Calculated properties

Task: estimate the rev-vdW-DF2 result for CoH(PF3) adsorbed on Al/Co-terminated CoAl(110) (remark: a ligand is bound by another atom than usual; the program warned about an electronic state; some starts fell apart, so it may be short-lived).
Answer: adsorbate Co–H bond length 1.69 Å